DFT results

MgPtIn [I4mm, no. 107] | PET-OMat-S (machine-learned potential) | volume: 18 Å³ per atom